Task: estimate the r2SCAN meta-GGA result for monoclinic Ca8In2O11 (#12).
Answer: bulk modulus 124 GPa

Task: estimate the r2SCAN meta-GGA result for tetragonal Ba2Sr2Zr3O8Se2 (#139).
Answer: bulk modulus 102 GPa

Task: estimate the GGA-PBEsol result for Ni3Al2Ge2 (R-3m).
Answer: bulk modulus 141 GPa

Task: estimate the r2SCAN meta-GGA result for hexagonal AuScO2 (#194).
Answer: bulk modulus 150 GPa

Task: estimate the r2SCAN meta-GGA result for tetragonal CuBeP (#129).
Answer: bulk modulus 123 GPa

Task: estimate the r2SCAN meta-GGA result for orthorhombic YSc2SbO7 (#63).
Answer: bulk modulus 185 GPa

Q: What does r2SCAN meta-GGA give for trigonal Ga5Al(BO3)6 (#147)?
A: The bulk modulus is 217 GPa.

Task: estimate the r2SCAN meta-GGA result for monoclinic Hf6NTe2 (#4).
Answer: bulk modulus 55 GPa

Q: What does r2SCAN meta-GGA give for rhombohedral Al2SiO (#166)?
A: The bulk modulus is 78 GPa.

Task: estimate the r2SCAN meta-GGA result for orthorhombic Zr2Ge3Te (#63).
Answer: bulk modulus 51 GPa

Q: What does r2SCAN meta-GGA give for triclinic ScSeS (#2)?
A: The bulk modulus is 57 GPa.

Q: What does r2SCAN meta-GGA give for monoclinic Lu3ThV4O12 (#6)?
A: The bulk modulus is 195 GPa.

Q: What does r2SCAN meta-GGA give for monoclinic La2MnTaO6 (#14)?
A: The bulk modulus is 160 GPa.

Task: estimate the r2SCAN+rVV10 result for BaSi2-type SrGe2.
Answer: bulk modulus 39 GPa

Task: estimate the GGA-PBEsol result for anti-CdI2-type Ti2O.
Answer: bulk modulus 198 GPa

Task: estimate the r2SCAN meta-GGA result for triclinic MnAl31O47F (#1).
Answer: bulk modulus 248 GPa